DFT results

crystal; space group; case; functional; remark; result
trigonal SnW3Se5Te3; P3m1; -; PBEsol+SOC; -; DOS within ~0.4 eV of E_F 0.481 states/eV per atom
cubic lanthanum aluminate (LaAlO3); Pm-3m; in the LaTiO3 lattice; PET-OMat-S (machine-learned potential); without LO-TO splitting; top zone-centre optical mode 514 1/cm